{"compound": "Zr8Re", "space_group": "C2/m, No. 12", "system": "(111) face", "method": "r2SCAN meta-GGA", "remark": "perhaps lowered by a distortion", "surface energy σ [J/m2]": 1.66}
{"compound": "LiSr2Al(CN2)4", "space_group": "I-42m, No. 121", "method": "r2SCANh", "formation energy per atom [eV/atom]": -0.79}
{"compound": "Na3Mo4O12", "space_group": "Im-3", "method": "r2SCAN, from the optical spectrum", "free-carrier plasma frequency ωp [eV]": 4.84}
{"compound": "Ca4DyO5", "space_group": "R-3m, No. 166", "method": "r2SCAN meta-GGA", "formation energy per atom [eV/atom]": -3.18}
{"compound": "NiMn2O4 (nickel manganite)", "space_group": "P4122, No. 91", "method": "r2SCAN+U", "maximum magnetic moment on an individual atom [μ_B]": 3.94, "magnetization [T]": 0.94, "energy gain of the FM state over the most stable alternative spin configuration [meV per magnetic atom]": -40, "measured": "NiMn2O4 (phase not stated): saturation moment per atom = 0.05 μB (4.2 K, cation distribution parameter y = 0.74)"}
{"compound": "Ni6Si2B", "space_group": "P-62m, No. 189", "method": "r2SCAN meta-GGA", "theoretical density [g cm⁻³]": 7.73, "cohesive energy (E_coh) [eV/atom]": 5.29, "DOS(EF) [per eV per atom]": 0.414}
{"compound": "Na9Be3B10O21(BO3)", "space_group": "R3, No. 146", "method": "DD-RSH-CAM", "calculated smallest vertical gap relative to the band gap Eg, both from DD-RSH-CAM [eV]": 0.00}
{"compound": "zinc-blende boron nitride", "method": "r2SCAN+rVV10", "theoretical density [g cm⁻³]": 3.51, "formation energy ΔEcp relative to the most competing phases [meV per atom]": 22, "cohesive energy (E_coh) [eV/atom]": 6.94, "measured": "density = 3480 kg/m³ (cubic (β)), cohesive energy = 6.8 eV per atom (zincblende)"}
{"compound": "In5Ga3Te20", "space_group": "I-4, No. 82", "method": "HSE06 hybrid DFT", "calculated minimum direct energy gap [eV]": 1.52, "calculated Eg^SOC [eV]": 1.45}
{"compound": "BaRu4B4", "space_group": "P42/n, No. 86", "method": "r2SCAN meta-GGA", "compression modulus [GPa]": 209}
{"compound": "CaCu4Au", "space_group": "F-43m, No. 216", "method": "r2SCAN, from the optical spectrum", "free-carrier plasma frequency ωp [eV]": 5.28}
{"compound": "CoNiBe2", "space_group": "Fm-3m, No. 225", "method": "phonons alone in r2SCAN, at 300 K", "electronic mean free path ℓ at room temperature calculated with r²SCAN [nm]": 26.2}
{"compound": "Th2ScH6", "space_group": "Immm, No. 71", "method": "r2SCAN meta-GGA", "theoretical density [g cm⁻³]": 7.78, "formation energy ΔEcp relative to the most competing phases [meV per atom]": 28, "cohesive energy (E_coh) [eV/atom]": 3.91, "DOS(EF) [per eV per atom]": 0.18}
{"compound": "KNiO2", "space_group": "Pmmn, No. 59", "method": "r2SCAN+U", "compression modulus [GPa]": 71}
{"compound": "RbTiO(NO3)3", "space_group": "P21", "method": "HSE06 hybrid DFT", "calculated E_gap [eV]": 4.45}
{"compound": "BaNiO3", "space_group": "Pnma", "method": "HSE06 hybrid DFT", "phonon thermal conductivity in the direction of highest conductivity at room temperature from HSE06 Boltzmann transport calculations [W m-1 K-1]": 38.90}
{"compound": "Ba2Ge2Te5", "space_group": "Pna21, No. 33", "method": "r2SCAN+rVV10", "cell volume per atom [Å^3/atom]": 34.3}
{"compound": "bunsenite (nickelous oxide)", "system": "temperature: 300, grain: 20", "method": "HSE06 hybrid DFT", "remark": "without scattering by spins", "phonon thermal conductivity in the direction of highest conductivity at room temperature from HSE06 Boltzmann transport calculations [W m-1 K-1]": 39.87, "mean phonon thermal conductivity κph at room temperature for isotopically pure material (Boltzmann transport, HSE06) [W m-1 K-1]": 41.31, "phonon thermal conductivity along a at room temperature from the BTE with HSE06 force constants [W m-1 K-1]": 39.87, "lattice thermal conductivity along the b axis at room temperature from the Boltzmann transport equation with HSE06 [W m-1 K-1]": 39.87, "HSE06 lattice thermal conductivity κ_lat in the c direction at room temperature from the phonon Boltzmann equation [W m-1 K-1]": 39.87, "measured": "thermal conductivity = 45 W/(m K) (298 K)"}
{"compound": "(NH4)3RbGe4Br12", "space_group": "P1, No. 1", "method": "r2SCAN+rVV10", "net magnetization [μB/atom]": 0.00}
{"compound": "YTcRu", "space_group": "Cmcm, No. 63", "method": "r2SCAN meta-GGA", "cell volume per atom [Å^3/atom]": 18.0}
{"compound": "Sc3ZnAl7Ge", "space_group": "Cmcm, No. 63", "method": "r2SCAN meta-GGA", "net magnetization [μB/atom]": 0.00}
{"compound": "PON", "space_group": "Cc", "method": "GW (G₀W₀@r2SCAN)", "calculated E_gap [eV]": 8.10}
{"compound": "InTaCl3", "space_group": "R-3, No. 148", "method": "r2SCAN+rVV10", "compression modulus [GPa]": 22}
{"compound": "dirhodium trioxide(II)", "method": "r2SCAN meta-GGA", "compression modulus [GPa]": 263}
{"compound": "DyNiSn4", "space_group": "Cmmm, No. 65", "method": "r2SCAN meta-GGA", "cell volume per atom [Å^3/atom]": 23.2}
{"compound": "Co5Ge2B", "space_group": "I4/mcm, No. 140", "system": "(211) face", "method": "r2SCAN meta-GGA", "electron work function [eV]": 4.54}
{"compound": "MgAl2SiSb4", "space_group": "I-42m, No. 121", "system": "temperature: 300", "method": "Boltzmann equation in PET-MAD, on a structure that the potential relaxed and DFT didn't", "orientationally averaged κph at room temperature from the BTE with MLIP force constants [W m-1 K-1]": 18.37, "lattice contribution to the thermal conductivity at room temperature, maximum over all directions (Boltzmann transport, machine-learnt potential) [W m-1 K-1]": 18.87, "phonon thermal conductivity κph in the direction where it is lowest, from the Boltzmann equation with an ML potential at room temperature [W m-1 K-1]": 17.36, "ratio of κL along the most conductive direction to that along the least conductive at room temperature (Boltzmann transport, ML interatomic potential)": 1.09, "mean lattice contribution to the thermal conductivity at room temperature with all elements monoisotopic (Boltzmann equation, machine-learnt potential) [W m-1 K-1]": 18.71, "MLIP-BTE average phonon linewidth normalized by frequency at room temperature [%]": 0.40}
{"compound": "Ca2NiCuH6", "space_group": "Fm-3m", "system": "spin-orbit: if heavy", "method": "r2SCAN meta-GGA", "phonon-limited resistivity at room temperature along the most conductive direction (r2SCAN, with any spin-orbit correction) [μΩ cm]": 6.42, "resistivity anisotropy ρ_max/ρ_min (r2SCAN, with any spin-orbit correction)": 1.00, "phonon-limited resistivity at 77 K from the Ziman formula (r2SCAN, including any spin-orbit correction) [μΩ cm]": 0.37, "phonon-limited (1/ρ)(dρ/dT) at room temperature [% per K]": 0.713, "electron transport relaxation time τtr at room temperature (Drude model, r2SCAN, incl. any SOC correction) [fs]": 39.4, "bare plasma frequency from the r2SCAN functional, after any correction for spin-orbit effects [eV]": 4.40}
{"compound": "Cu3TiO4", "space_group": "C2/m, No. 12", "method": "r2SCAN+U", "frequency of the most intense IR-active mode [cm^-1]": 252, "IR intensity of the strongest mode [km/mol per formula unit]": 2507, "summed intensity of all IR-active modes per unit volume [km/mol per Å³]": 73.07, "strongest IR peak intensity normalized to the sum of all IR intensities [%]": 36, "highest zone-centre vibrational wavenumber excluding the longitudinal-optical (LO) shift [cm^-1]": 731}
{"compound": "YCuO2", "space_group": "Pnnm, No. 58", "method": "r2SCAN+U", "formation energy per atom [eV/atom]": -2.55}
{"compound": "Ti2MoCu", "space_group": "P4/mmm, No. 123", "system": "spin-orbit: if heavy", "method": "isotropic Eliashberg theory in r2SCAN", "superconducting critical temperature Tc from the isotropic Eliashberg equations [K]": 3.6}
{"compound": "CdTi2O5", "space_group": "Cmcm, No. 63", "method": "r2SCAN meta-GGA", "formation energy per atom [eV/atom]": -2.79}